DFT results

Formula & Symmetry & Functional & Valence-band-edge weight projected onto tin s orbitals [%] \\
\hline
ThSn2O4 & I4/mmm & DFT-r2SCAN & 44 \\